- monoclinic Ag1 Mn2 S4 in P2/m: r²SCAN (remark: metallic, and in good metals electrons carry most of the heat) Pugh's ductility index (B/G) 2.70, speed of longitudinal sound waves 4.18 km s⁻¹, shear wave velocity 2.08 km s⁻¹, Debye-averaged speed of sound 2.33 km s⁻¹, Debye temperature θD 259 K, minimum lattice thermal conductivity 0.65 W/m-K